DFT results

PET-OMat-S (machine-learned potential) gives CdIn₅Pd₂ in Amm2 (remark: doubtful: the cell and its end members may not have kept one structure) a mixing energy relative to PdIn₃ and PdCd₃ in the Cmcm structure of -4.165 meV per atom.
SCAN predicts that Cd₃In₃Pd₂ in Amm2 (remark: doubtful: it includes the strain energy of another functional's geometry) has a mixing energy relative to PdIn₃ and PdCd₃ in the Cmcm structure of -5.008 meV per atom.